With r2SCAN meta-GGA, we obtain for the InGa$_{4}$AlN$_{6}$ (010) surface (space group Cm) (slab thickness = 14.7 Å) a calculated band gap of 2.10 eV.
Calculations on a substitutional Se impurity at the Cl site (Se$_{\mathrm{Cl}}$) (7-fold site) in Cs$_{2}$LiCl$_{3}$ (space group P2$_{1}$/m) (sublattice concentration 1/12) with DFT (PBE) yield a lattice constant a of 4.259 Å, a lattice constant b of 8.030 Å, a lattice constant c of 11.99 Å, a mean distance from the doped site to its nearest neighbour of 2.560 Å and a change in volume per atom of 2.041 %.
Calculations on the (010) surface of HfZrTiN3 (space group Imm2) (9.0 Å film) with revPBE (remark: doubtful: it includes the strain energy of another functional's geometry) yield a surface energy of 1.21 J/m².
With DFT-LDA, we obtain for a 2D sheet of In$_{2}$SeS (space group P6$_{3}$mc) (1 layer thick) (remark: doubtful) an ionization potential of 6.45 eV.
With DFT (PBEsol), we obtain for the Al$_{5}$P$_{2}$As$_{3}$ (100) surface (space group I$\bar{4}$m2) (slab thickness = 5.9 Å) a surface energy of 0.93 J/m².
With DFT-LDA, we obtain for a sheet of BiIn2SbTe6 (space group Cm) (2 layers) a calculated band gap of 0.00 eV.
Calculations on Li2Pd7Pt5Cd2 (space group I-42m) with PET-OMat-S (machine-learned potential) yield a volume of 15.5 Å³ per atom.
Calculations on HfTiNb$_{2}$O$_{8}$ (space group Cm) with r2SCAN meta-GGA (remark: doubtful) yield a density of states within about 0.4 eV of the Fermi level of 0.196 states/eV per atom.